Calculated properties

When B on Al's site next to Ca on Al's site in wurtzite AlN (P63mc) (charge +1, C1 symmetry) is calculated with HSE06 at r²SCAN's lattice, the length of the shortest B–N bond at the defect center is 1.442 Å.